First-principles data

Cu2ScInO4 (P-3m1) was studied in r²SCAN, where its principal component of the electric field gradient at the copper site equals -8.55 ×10²¹ V/m², its quadrupole asymmetry parameter for copper equals 0.00, its size of the Cu NMR quadrupolar coupling C_Q equals 45.5 MHz, its highest ν_NQR(Cu) equals 22.8 MHz, its principal component of the electric field gradient at the scandium site equals 4.24 ×10²¹ V/m² and its quadrupole asymmetry parameter for scandium equals 0.00. Within r²SCAN, Ca2CuAu7 (#115) is found to have a resistivity–mean free path product along the worst axis of 22.7 ×10⁻¹⁶ Ω m². Within r2SCAN+rVV10, Tl3LaY2Se6 (#12) is found to have a mean Bader charge on thallium atoms of 0.57 e, a mean Bader charge on lanthanum atoms of 1.83 e, a mean Bader charge on yttrium atoms of 1.95 e and a mean Bader charge on selenium atoms of -1.24 e. Within r²SCAN, ScPtGaSi (#38) is found to have a cell volume per atom of 16.1 Å³ per atom. Within r²SCAN, Ca2RhZn (#11) is found to have a cell volume per atom of 23.9 Å³ per atom. Y3Rh2In (#123) was studied in r²SCAN, where its stiffness matrix element C11 equals 134 GPa, its stiffness matrix element C12 equals 62.0 GPa, its stiffness matrix element C13 equals 75.8 GPa, its stiffness matrix element C33 equals 103 GPa, its stiffness matrix element C44 equals 37.7 GPa and its stiffness matrix element C66 equals 34.1 GPa. Pd3CuGe2 (#72) was studied in r²SCAN, where its cell volume per atom equals 14.9 Å³ per atom. Within r²SCAN, V4Mn3Ni (#47) is found to have a reflectivity at 450 nm of 50 %, a reflectivity at 550 nm of 49 %, a reflectivity at 633 nm of 51 % and a reflectivity at 650 nm of 52 %.